At the r2SCAN, for its lowest face level, Ni3Be2Zn2 [I4/mmm] shows an E_surf of 1.04 J/m² and an electron work function of 4.29 eV.